| formula | space group | theory | result |
|---|---|---|---|
| VF4 | C2/m | r2SCAN+U+rVV10 shifted to the HSE06 gap | onset of direct absorption at 1 per μm 6.16 eV; calculated onset above band gap 2.09 eV; onset of direct absorption at 10 per μm 6.23 eV; direct absorption at 589 nm 0.00 per μm; efficiency of an ideal solar cell 0.5 μm thick by direct absorption 0.0 % |
| Ga2In2AgMg5 | P4/mbm | r²SCAN | states at the Fermi level per eV per atom of its element (Ag 4d) 0.030; states at the Fermi level per eV per atom of its element (In 5s) 0.079; states at the Fermi level per eV per atom of its element (In 5p) 0.44; states at the Fermi level per eV per atom of its element (Ga 4s) 0.078; states at the Fermi level per eV per atom of its element (Ga 4p) 0.47 |
| Au3IrY4 | P4/mmm | r²SCAN | absorption of a small sphere in water (400 to 700 nm) 28 μm²/μm³; absorption of a small sphere in water (700 to 1350 nm) 7.0 μm²/μm³ |
| ThLiNS | P4/nmm | r²SCAN | field gradient Vzz (Li) 0.007 ×10²¹ V/m²; field gradient's asymmetry (Li) 0.00; quadrupole coupling size (Li) 0.0068 MHz; highest NQR line (Li) 0.0034 MHz; field gradient Vzz (Th) 35.1 ×10²¹ V/m²; field gradient's asymmetry (Th) 0.00 |
| Cu5Pt6Rh | Immm | r²SCAN | reflectance (450 nm) 63 %; reflectance (550 nm) 70 %; reflectance (633 nm) 73 %; reflectance (650 nm) 74 % |
| Ra2AgIO6 | Fm-3m | HSE06 | calculated least direct gap 1.82 eV; calculated band gap with spin-orbit coupling 1.80 eV; calculated least direct gap with spin-orbit coupling 1.80 eV |
| YNaRb2Cl6 | P21/c | r2SCAN + SOC | valence spin splitting 0.00 meV; valence spin splitting coefficient α 0.00 eV Å; conduction spin splitting 0.00 meV; conduction spin splitting coefficient α 0.00 eV Å |
| LuIn(BO3)2 | R-3 | r2SCAN shifted to the HSE06 gap | onset of direct absorption at 1 per μm 6.17 eV; calculated onset above band gap 0.47 eV; onset of direct absorption at 10 per μm 7.18 eV; direct absorption at 589 nm 0.00 per μm; efficiency of an ideal solar cell 0.5 μm thick by direct absorption 0.0 % |